DFT results

At the r²SCAN+D3(BJ)-ATM level, a neutral vacant I site in a sheet of CuI (periodic cell with 36 atoms) shows an ionization energy of 5.08 eV.
According to HISS, a neutral O vacancy in a sheet of AlOCl (24-atom cell) has an ionization energy of 9.07 eV.
At the hybrid DFT (HSE06) level, CsAuClF₂(010) [C2/m] (film 9.8 angstroms in thickness) shows an ionization energy of 6.98 eV.
According to PBEsol+D3, ordered Rb₀.₅Na₀.₅HgBr₃(112̄0) [R3̄] (film 3.6 angstroms in thickness) (remark: doubtful: the cells may differ in a second way, such as a distortion that only some of them made, so their differences needn't come from the stated change) has an ionization energy of 6.28 eV.
According to r²SCAN+SOC, In₂AlN₂As(100) [Imm2] (film 5.5 angstroms in thickness) has an ionization energy of 5.31 eV.
According to TASK, a sheet of HPbOI has an ionization energy of 6.09 eV.
At the DFT (r2SCAN) level, Sc₃GeN(101) [P4/mbm] (film 3.5 angstroms in thickness) shows an ionization energy of 2.77 eV.
According to r²SCAN+rVV10, ordered Sc₀.₄In₀.₄Ga₀.₂N(010) [Immm] (film 6.8 angstroms in thickness) has an ionization energy of 4.28 eV.